DFT results

## Cl6 Cs1 K1 Na1 U1 [#216]
HISS results
highest spin magnetic moment among all atomic sites: 2.690 μ_B

## Ga3 In1 La2 Ni4 [#115]
MS1 results
DOS within ~0.4 eV of E_F: 0.738 states/eV per atom

## Al2 Ca3 Ge4 [#12], (010) face, 8.2 Å thick film
PBEsol results
work function φ: 3.64 eV

## Cs1 Fe1 Mo2 O8 [#147], neutral Fe-on-Mo antisite (FeMo), 36-atom supercell, elemental reference states
AM05 results
remark: not the ground state; doubtful: it includes the strain energy of another functional's geometry
E_form: 4.84 eV

## Mo1 Re2 Ti5 [#25]
r2SCAN results
B_0: 171 GPa

## Hg4 Se6 Si1 [#9], neutral Se monovacancy (VSe) (site 4 of 6), 44 atoms per supercell
HSE06 results
mean outward displacement of first-shell atoms from the defect site: -0.101 Å
largest displacement of a host atom: 2.627 Å

## Br6 Ir1 Na1 Rb2 [#164], (10-10) face, 12.7 Å thick film
HSE06 results
electron affinity: 2.52 eV

## Co4 Fe1 Mn5 [#123], (110) face, 5.9 Å thick film
r2SCAN results
work function φ: 4.42 eV